{"formula": "In-Ga-Zn oxide (amorphous, 1:2:1 metal atomic ratio)", "case": "O atom (bonded to 1 In and 2 Ga; 2.96 Å from the defect) at an O vacancy holding one H (charge -1; as H on metal; the missing O was bonded to 1 In and 2 Ga; nearest metals Ga at 1.9 Å, Ga at 1.9 Å, Zn at 3.0 Å, Ga at 3.1 Å and Ga at 3.2 Å)", "xc": "r2SCAN", "remark": "not checked against measurements; a learned potential made the glass; it may ionize in a larger cell; metals trap two of the electrons, and in HSE06 such forms are almost never as stable as charge +1; includes a lasting rearrangement of the glass; without the cell's charged background, about 0.2 eV higher per unit of positive charge; with the core hole its sign may differ", "O 1s binding energy shift in the initial-state approximation, relative to the O mean in the pristine film [eV]": -0.06, "initial-state O 1s core-level binding energy shift relative to the same atom in the defect-free structure [eV]": 0.02}
{"formula": "amorphous In-Ga oxide (In:Ga = 1:1)", "case": "O atom (bonded to 3 Ga; 1.77 Å from the defect) at interstitial H (charge -1; as a hydroxyl; nearest metals Ga at 2.3 Å, Ga at 2.5 Å, In at 2.6 Å, Ga at 2.6 Å and In at 2.9 Å)", "xc": "r2SCAN", "remark": "not checked against measurements; a learned potential made the glass; metals trap two of the electrons, and in HSE06 such forms are almost never as stable as charge +1; includes a lasting rearrangement of the glass; without the cell's charged background, about 0.2 eV higher per unit of positive charge; with the core hole its sign may differ", "O 1s binding energy shift in the initial-state approximation, relative to the O mean in the pristine film [eV]": 0.16, "initial-state O 1s core-level binding energy shift relative to the same atom in the defect-free structure [eV]": 0.14}
{"formula": "amorphous In-Zn mixed oxide with a molar In-to-Zn ratio of 5:1", "case": "O atom (bonded to 4 In; 2.82 Å from the defect) at an O vacancy holding one H (charge +1; as H on metal; the missing O was bonded to 3 In; nearest metals In at 2.0 Å, In at 2.3 Å, In at 2.3 Å, Zn at 3.0 Å and In at 3.4 Å)", "xc": "r2SCAN", "remark": "not checked against measurements; a learned potential made the glass; without the cell's charged background, about 0.2 eV higher per unit of positive charge; with the core hole its sign may differ", "O 1s binding energy shift in the initial-state approximation, relative to the O mean in the pristine film [eV]": 0.43, "initial-state O 1s core-level binding energy shift relative to the same atom in the defect-free structure [eV]": 0.14}
{"formula": "amorphous Ga-Zn mixed oxide with a molar Ga-to-Zn ratio of 1:1", "case": "O atom (bonded to 2 Ga and 1 Zn; 3.40 Å from the defect) at interstitial H (charge +1; as a hydroxyl; nearest metals Ga at 2.4 Å, Zn at 2.6 Å, Ga at 2.7 Å, Zn at 2.9 Å and Ga at 3.1 Å)", "xc": "r2SCAN", "remark": "not checked against measurements; a learned potential made the glass; without the cell's charged background, about 0.2 eV higher per unit of positive charge; with the core hole its sign may differ", "O 1s binding energy shift in the initial-state approximation, relative to the O mean in the pristine film [eV]": -0.21, "initial-state O 1s core-level binding energy shift relative to the same atom in the defect-free structure [eV]": 0.14}
{"formula": "In-Ga-Zn oxide (amorphous, 2:3:1 metal atomic ratio)", "case": "O atom (bonded to 1 In and 2 Ga; 2.69 Å from the defect) at an O vacancy holding two H (charge 0; as two H on metals; the missing O was bonded to 1 In, 2 Ga and 1 Zn; nearest metals Ga at 2.0 Å, Ga at 2.2 Å, In at 2.3 Å, Zn at 2.8 Å and Ga at 3.4 Å)", "xc": "r2SCAN", "remark": "not checked against measurements; a learned potential made the glass; with the core hole its sign may differ", "O 1s binding energy shift in the initial-state approximation, relative to the O mean in the pristine film [eV]": -0.28, "initial-state O 1s core-level binding energy shift relative to the same atom in the defect-free structure [eV]": 0.26}
{"formula": "amorphous In-Ga-Zn oxide (In:Ga:Zn = 1:3:2)", "case": "O atom (bonded to 1 In, 1 Ga and 2 Zn; 3.62 Å from the defect) at an O vacancy holding two H (charge +2; as one H on metal and a hydroxyl; the missing O was bonded to 1 Ga and 3 Zn; nearest metals Zn at 1.8 Å, Zn at 1.9 Å, Ga at 2.2 Å, Zn at 2.9 Å and Ga at 3.3 Å)", "xc": "r2SCAN", "remark": "not checked against measurements; a learned potential made the glass; without the cell's charged background, about 0.2 eV higher per unit of positive charge; with the core hole its sign may differ", "O 1s binding energy shift in the initial-state approximation, relative to the O mean in the pristine film [eV]": 0.33, "initial-state O 1s core-level binding energy shift relative to the same atom in the defect-free structure [eV]": 0.29}
{"formula": "amorphous In-Zn mixed oxide with a molar In-to-Zn ratio of 1:5", "case": "O atom (bonded to 4 Zn; 2.39 Å from the defect) at interstitial H (charge -1; as H on metal; nearest metals Zn at 1.7 Å, Zn at 1.8 Å, Zn at 2.2 Å, Zn at 2.7 Å and Zn at 2.7 Å)", "xc": "r2SCAN", "remark": "not checked against measurements; a learned potential made the glass; usually not the lowest form at this charge; without the cell's charged background, about 0.2 eV higher per unit of positive charge; with the core hole its sign may differ", "O 1s binding energy shift in the initial-state approximation, relative to the O mean in the pristine film [eV]": -0.42, "initial-state O 1s core-level binding energy shift relative to the same atom in the defect-free structure [eV]": -0.50}
{"formula": "amorphous In-Ga mixed oxide with a molar In-to-Ga ratio of 1:5", "case": "O atom (bonded to 2 In and 1 Ga; 3.27 Å from the defect) at an O vacancy (charge +2; the missing O was bonded to 3 Ga; nearest metals Ga at 2.2 Å, Ga at 2.3 Å, Ga at 2.3 Å, Ga at 3.4 Å and In at 3.4 Å)", "xc": "r2SCAN", "remark": "not checked against measurements; a learned potential made the glass; without the cell's charged background, about 0.2 eV higher per unit of positive charge; with the core hole its sign may differ", "O 1s binding energy shift in the initial-state approximation, relative to the O mean in the pristine film [eV]": 0.03, "initial-state O 1s core-level binding energy shift relative to the same atom in the defect-free structure [eV]": 0.29}
{"formula": "amorphous In-Zn mixed oxide with a molar In-to-Zn ratio of 2:1", "case": "O atom (bonded to 3 In; 3.30 Å from the defect) at an O vacancy holding one H (charge -1; as H on metal; the missing O was bonded to 3 In; nearest metals In at 1.8 Å, In at 2.1 Å, In at 2.7 Å, In at 3.5 Å and In at 3.6 Å)", "xc": "r2SCAN", "remark": "not checked against measurements; a learned potential made the glass; it may ionize in a larger cell; metals trap two of the electrons, and in HSE06 such forms are almost never as stable as charge +1; without the cell's charged background, about 0.2 eV higher per unit of positive charge; with the core hole its sign may differ", "O 1s binding energy shift in the initial-state approximation, relative to the O mean in the pristine film [eV]": -0.55, "initial-state O 1s core-level binding energy shift relative to the same atom in the defect-free structure [eV]": 0.02}
{"formula": "In-Ga-Zn oxide (amorphous, 5:1:6 metal atomic ratio)", "case": "O atom (bonded to 3 In; 2.85 Å from the defect) at an O vacancy holding one H (charge +1; as H on metal; the missing O was bonded to 2 In and 2 Zn; nearest metals Zn at 1.7 Å, In at 2.0 Å, In at 2.6 Å, Zn at 2.8 Å and Zn at 3.0 Å)", "xc": "r2SCAN", "remark": "not checked against measurements; a learned potential made the glass; without the cell's charged background, about 0.2 eV higher per unit of positive charge; with the core hole its sign may differ", "O 1s binding energy shift in the initial-state approximation, relative to the O mean in the pristine film [eV]": -0.23, "initial-state O 1s core-level binding energy shift relative to the same atom in the defect-free structure [eV]": 0.04}
{"formula": "amorphous InGaZnO4 of low density (4.75 g/cm³)", "case": "O atom (bonded to 1 In, 1 Ga and 1 Zn; 2.98 Å from the defect) at an O vacancy holding two H (charge 0; as two H on metals; the missing O was bonded to 1 In and 3 Zn; nearest metals Zn at 1.8 Å, In at 1.9 Å, Zn at 2.0 Å, Zn at 3.2 Å and Zn at 3.2 Å)", "xc": "r2SCAN", "remark": "not checked against measurements; a learned potential made the glass; includes a lasting rearrangement of the glass; with the core hole its sign may differ", "O 1s binding energy shift in the initial-state approximation, relative to the O mean in the pristine film [eV]": 0.13, "initial-state O 1s core-level binding energy shift relative to the same atom in the defect-free structure [eV]": 0.02}
{"formula": "In-Ga-Zn oxide (amorphous, 1:1:2 metal atomic ratio)", "case": "O atom (bonded to 2 Ga and 1 Zn; 1.69 Å from the defect) at an O vacancy (charge 0; the missing O was bonded to 2 Ga and 1 Zn; nearest metals Zn at 1.5 Å, Ga at 1.8 Å, Ga at 2.1 Å, Zn at 3.1 Å and Zn at 3.3 Å)", "xc": "r2SCAN", "remark": "not checked against measurements; a learned potential made the glass; includes a lasting rearrangement of the glass; with the core hole its sign may differ", "O 1s binding energy shift in the initial-state approximation, relative to the O mean in the pristine film [eV]": -0.02, "initial-state O 1s core-level binding energy shift relative to the same atom in the defect-free structure [eV]": 0.15}